[LAK on r2SCAN geometries] amorphous In-Ga-Zn oxide (In:Ga:Zn = 2:1:2), O atom (bonded to 1 In and 2 Zn at 1.91 to 1.99 Å), defect-free, quenched sample 6 (remark: such values missed their lab check; a learned potential made the glass): ¹⁷O quadrupolar coupling constant C_Q = 4.76 MHz
[r2SCAN+rVV10 on rev-vdW-DF2 geometries] (100) face of bare copper, ordered monolayer of the amine C10H6F17N (R-NH2 → RNH2*, R = 1H,1H,2H,2H-perfluorodecyl), 1-molecule cell, 2.25 molecules/nm² (remark: this kind of calculation missed its lab check; such changes were mostly too negative): ΔΦ = -1.01 eV